## lone V ad-atom on Al(111)
r2SCAN+rVV10 results
remark: this method missed its lab check on metal adatoms
adsorption energy from the free atom (negative if bound): -2.748 eV

## a single Ge adatom on Rh(110)
r2SCAN+rVV10 results
remark: not checked against measurements; the slab's magnetism may be an artefact
adsorption energy from the free atom (negative if bound): -5.991 eV